{"formula": "cesium strontium chromium fluoride (CsSrCrF₆)", "sg": "Imma, no. 74", "xc": "r²SCAN+U", "effective mass of electrons along the crystallographic a axis [m0]": 0.83, "electron effective mass me* along the c direction [m0]": 32}
{"formula": "zinc indium telluride (ZnIn₂Te₄)", "sg": "I-42m, no. 121", "xc": "r²SCAN+rVV10", "in-plane (ab) electron effective mass [m0]": 0.20, "electron effective mass me* along the c direction [m0]": 0.22}
{"formula": "sodium iron oxide (Na₇Fe₃O₈)", "sg": "P-1, no. 2", "xc": "r²SCAN+U", "electron effective mass at 20° from the b axis [m0]": 0.57, "electron mass 19° off the ab-plane normal [m0]": 0.67, "me* at 17° from the (100) plane normal [m0]": 0.72}
{"formula": "calcium manganese telluride (CaMnTe₂)", "sg": "P-3m1, no. 164", "xc": "r²SCAN+rVV10", "in-plane (ab) electron effective mass [m0]": 0.40, "electron effective mass me* along the c direction [m0]": 1.2}
{"formula": "radium magnesium fluoride (Ra₂MgF₆)", "sg": "I4/mmm, no. 139", "xc": "DFT-r2SCAN", "in-plane (ab) electron effective mass [m0]": 0.42, "electron effective mass me* along the c direction [m0]": 0.44}
{"formula": "RuAsTe", "sg": "P2₁/c, no. 14", "xc": "DFT-r2SCAN", "electron m* (∥ b) [m0]": 0.52, "effective mass of electrons at an angle of 31° to the crystallographic a axis [m0]": 0.57, "electron mass 31° off the ab-plane normal [m0]": 1.9}
{"formula": "mercury beryllium selenide (HgBeSe₂)", "sg": "P-4m2, no. 115", "xc": "DFT-r2SCAN", "in-plane (ab) electron effective mass [m0]": 0.11, "electron effective mass me* along the c direction [m0]": 0.18}
{"formula": "Nd(ClO₄)₃", "sg": "P6₃/m, no. 176", "xc": "DFT-r2SCAN", "in-plane (ab) electron effective mass [m0]": 2.0, "electron effective mass me* along the c direction [m0]": 0.74}